r²SCAN+rVV10 predicts that a vacuum-separated Hf0.5Zr0.5O2 (001) slab containing 6 cation planes and constructed from the tetragonal structure (space group P42/nmc) (indexed on a 3.6 × 3.6 × 5.2 Å cell, Hf and Zr in alternate planes, with 2 H2O taken up on each face per 26 Å² cell) (remark: not checked against measurements; it may have no barrier to the lower form; sensitive to the arrangement of H; only metastable; the k-mesh can miss a band edge) has an Eea relative to the bulk conduction-band edge (mean of both sides) of 1.79 eV.
one-shot HSE06 on r²SCAN+rVV10 orbitals and geometries predicts that an unsupported (011) nanosheet comprising 8 cationic layers of orthorhombic Pca21-ZrO2 (polar axis c, with 1 × (3 O replaced by 2 N) on each face per 38 Å² cell) (remark: not checked against measurements; it may have no barrier to the lower form; only metastable; the k-mesh can miss a band edge) has a bulk-based EA of the positively polarized surface of 0.89 eV and a bulk-referenced electron affinity (negative polarization face) of 1.84 eV.
r²SCAN+rVV10 gives a free-standing (101)-oriented film of polar orthorhombic HfO2 (Pmn21, 6 cation layers thick) (indexed on a 3.4 × 5.1 × 3.8 Å cell, 1×2 cell, with 1 × (O²⁻ added on the positive face and O²⁻ taken off on the negative face) per 52 Å² cell) (remark: not checked against measurements; it may have no barrier to the lower form; only metastable; the k-mesh can miss a band edge) a bulk-based EA of the positively polarized surface of 4.28 eV and a bulk-referenced electron affinity (negative polarization face) of 3.72 eV.
one-shot HSE06 on r²SCAN+rVV10 orbitals and geometries predicts that an unsupported (100) slab of rutile TiO2 (space group P42/mnm) containing 6 cation layers (2×2 cell, with 2 × (O added as a peroxide) on each face per 54 Å² cell) (remark: not checked against measurements; one-shot gaps come out too wide in this compound; the k-mesh can miss a band edge) has an Eea relative to the bulk conduction-band edge (mean of both sides) of 4.61 eV.